Calculated properties

Crystal  Space group  Case  Functional  Remark  Log10 of the vacancies per host atom needed to trap half of the S (100 °C)  Log10 of the vacancies per host atom needed to trap half of the S (400 °C)  Log10 of the vacancies per host atom needed to trap half of the S (800 °C)
Ti2N  P42/mnm  S trapped at a vacancy of Ti  RPBE on rescaled r²SCAN geometries  not checked against measurements; the lowest interstitial has a host atom off its site, which may take a high barrier to reach; in the undisturbed crystal it would dissolve less, bind to vacancies more strongly and perhaps move faster  -17.9  -10.0  -6.4
TiAlN2  I41/amd  S trapped at a vacancy of Al  PBEsol on rescaled r²SCAN geometries  not checked against measurements; the small cell strains the interstitial, raising its energy; the lone vacancy reconstructs, with one Ti atom moved from its own site to a site of Al  -19.7  -11.0  -6.9